Simulation summary

crystal  space group  case  theory  remark  result
Li₂AlO(BO₃)  P2₁/c  p-type carriers  r2SCAN + spin-orbit coupling  The holes are so heavy that they may hop rather than move in bands, which the calculation assumes  Seebeck coefficient at 600 K and a carrier concentration of 1e+18 cm⁻³ 820 μV/K; Seebeck coefficient at 600 K and a carrier concentration of 1e+19 cm⁻³ 622 μV/K; Seebeck coefficient at 600 K and a carrier concentration of 1e+20 cm⁻³ 423 μV/K; Seebeck coefficient at 600 K and a carrier concentration of 1e+21 cm⁻³ 222 μV/K
LaAlH6  R-3m  holes  r2SCAN + spin-orbit coupling  -  Seebeck coefficient at 600 K and a carrier concentration of 1e+18 cm⁻³ 699 μV/K; Seebeck coefficient at 600 K and a carrier concentration of 1e+19 cm⁻³ 501 μV/K; Seebeck coefficient at 600 K and a carrier concentration of 1e+20 cm⁻³ 305 μV/K; Seebeck coefficient at 600 K and a carrier concentration of 1e+21 cm⁻³ 132 μV/K
Na₃OCl  Pm3̄m  free carriers (electrons)  HSE06 + spin-orbit coupling  -  Seebeck coefficient at 600 K and a carrier concentration of 1e+18 cm⁻³ -461 μV/K; Seebeck coefficient at 600 K and a carrier concentration of 1e+19 cm⁻³ -267 μV/K; Seebeck coefficient at 600 K and a carrier concentration of 1e+20 cm⁻³ -102 μV/K
SnO(SO₄)  C2/c  p-type carriers  r2SCAN + spin-orbit coupling  The holes are so heavy that they may hop rather than move in bands, which the calculation assumes  Seebeck coefficient at 600 K and a carrier concentration of 1e+18 cm⁻³ 815 μV/K; Seebeck coefficient at 600 K and a carrier concentration of 1e+19 cm⁻³ 617 μV/K; Seebeck coefficient at 600 K and a carrier concentration of 1e+20 cm⁻³ 418 μV/K; Seebeck coefficient at 600 K and a carrier concentration of 1e+21 cm⁻³ 215 μV/K